With r2SCAN meta-GGA, we obtain for Y2CuSi (yttrium copper silicide) (space group Amm2, no. 38) (remark: metallic, and in good metals electrons carry most of the heat) a K/μ of 1.58, a longitudinal acoustic velocity of 5.32 km/s, a transverse sound velocity of 3.12 km/s, an average sound velocity of 3.46 km/s, a Debye characteristic temperature of 366 K and a minimum lattice contribution to the thermal conductivity of 0.81 W/(m·K).
Calculations on Ac2PuN4 (space group I4/mmm) with r2SCAN meta-GGA yield a bare Drude plasma energy of 1.68 eV, a minimum Drude plasma frequency over polarization directions of 0.61 eV, a first (lowest) plasmon energy of 11.62 eV, an opaque-surface solar absorptance α_sol of 73 %, a visible light transmittance of a 10 nm film of 65 % and a hyperbolic bandwidth of 0.00 eV.